Computed values

According to r2SCAN meta-GGA, an In atom (neighbours O at 2.16, 2.20, 2.22, 2.23, 2.39 and 2.42 Å; nearest metal Ga at 3.15 Å; 2.05 Å from the defect) at an O vacancy (charge +1; the missing O was bonded to 1 In, 1 Ga and 1 Zn; nearest metals Ga at 1.9 Å, In at 2.1 Å, Zn at 2.2 Å, Ga at 3.6 Å and Ga at 3.7 Å) in a-InGaZnO4 (cooling rate 3 K/ps) (remark: a learned potential made the glass; this form is never the stable one in HSE06) has a site-projected s spin magnetisation (PAW sphere) of 0.009 electrons, an atomic p spin population (PAW sphere) of 0.006 electrons and a d contribution to the atomic spin moment inside the PAW sphere of 0.003 electrons.